ordered MgHf0.5Zr1.5In3 (space group I4mm), pressurized to 4.5 GPa by r²SCAN -> relative change in volume ΔV/V0 -4.960 %
SNF (space group P-421c), at 1 GPa by r2SCAN+D3(BJ) -> relative change in volume ΔV/V0 -5.302 %